scalar-relativistic ωB97M-V gives a two-atom system of uncharged Be and Cr in free space (lowest electronic state found, relative to the separated-atom limit) (remark: not checked against measurements) an interaction energy at a separation of 0.7 Å of 84.24 eV, an interaction energy at a separation of 0.8 Å of 49.42 eV, an interaction energy at a separation of 0.9 Å of 29.67 eV, an interaction energy at a separation of 1 Å of 18.75 eV, an interaction energy at a separation of 1.1 Å of 12.78 eV and an interaction energy at a separation of 1.2 Å of 9.001 eV.

RPBE//rev-vdW-DF2 predicts that the reaction Ti(CH3CH(CH3)O)* → Ti(CH3C(CH3)O)* + H* on Al-terminated Al3Ti(110) (remark: the barrier may be too low, as DFT didn't follow the whole path) has an intrinsic activation energy of the surface step, from the adsorbed reactant of 1.24 eV.